Computed values

Formula & Method & net change in energy since the start [eV] \\
\hline
Si: silicon with 1 C, 1 N and 2 H added, and 1 Si removed, in charge state −1, structure ffc6dd & PBEsol & -1.33 \\